Simulation summary

Calculations on YIn2AlN4 (#6) with DFT (r2SCAN) yield an average distance from the In site to its 4 nearest neighbors of 2.161 Å.
With rVV10, we obtain for NiIn2S4 (nickel indium sulfide) (#12) an average distance from the In site to its 4 nearest neighbors of 2.512 Å.
Calculations on ordered InP0.6As0.4 (#5) with DFT (r2SCAN) yield an average distance from the In site to its 4 nearest neighbors of 2.592 Å.
With hybrid DFT (HSE06), we obtain for AgIn2S3I (Cm) an average distance from the In site to its 4 nearest neighbors of 2.515 Å.
Calculations on Ga2InAsS3 (Cm) with DFT (r2SCAN) yield an average distance from the In site to its 4 nearest neighbors of 2.517 Å.
With DFT (r2SCAN), we obtain for GaIn3As2PSb (#8) an average distance from the In site to its 4 nearest neighbors of 2.664 Å.